Mo diffusion by exchange with a vacancy in hexagonal Zr (P63/mmc) (on Zr's site, paired with a vacancy of Zr) was studied in RPBE on r2SCAN geometries (remark: not checked against measurements; a lower path may be missing), where its in-plane migration barrier, (001) plane equals 0.60 eV, its Em (3D), upper bound equals 0.70 eV and its peak energy of the highest impurity–vacancy exchange step, measured from the most strongly bound impurity–vacancy pair equals 0.60 eV.
Within HSE06, Ti migration by the interstitial mechanism in HfO2 (Pca21) (path: the lowest for long-range travel along one line, charge +4) (remark: not checked against measurements) is found to have a diffusion barrier of 2.80 eV, an activation volume for migration (positive when the barrier increases with pressure) of -3.2 Å³, a dE_m/dε for in-plane biaxial strain, (001) plane (ε > 0 in tension) of 105 meV/% and a strain coefficient of the migration energy under uniaxial tension along [100] of 75 meV/%.